Calculated properties

HSE06 run on TiNbW2Al12 (Pmmm, no. 47), +0.5% uniaxial strain along [100] finished: average volume per atom = 15 Å³ per atom